- surface of dried amorphous SiO₂, with exposed Si atoms under strain and 1.4 free OH per square nanometre, surface O atom (bonded to Si, and to Ga of the adsorbate; 0.8 Å below the adsorbate-free surface's top heavy atom) beside reacted GaEt3 (split into C4H10Ga (on O) and C2H5 (on Si)), θ = 0.69 nm⁻²: r2SCAN ΔSCF on r2SCAN+rVV10 geometries (remark: its lab check passed, but had no case like this; one small patch, and a learned potential made the glass; the surface is metastable, as it has a lower form; other products may be lower) O 1s core ionization energy (relative to the vacuum level of the surface with no adsorbate, calibrated using one experimental peak) 536.45 eV, ΔE_B(O 1s) relative to the substrate line -1.71 eV, initial-state contribution to the substrate-referenced oxygen 1s binding-energy shift -1.15 eV, O 1s core-level shift from the substrate line (final-state part only) -0.56 eV